Computed values

| compound | case | functional | ⟨d(B–O)⟩ over 2 O neighbors of the defect B [angstrom] |
|---|---|---|---|
| hafnon (HfSiO₄) | B(Si)-Si(Hf), Cs geometry, charge q = -2 | HSE06 at r²SCAN's lattice | 1.456 |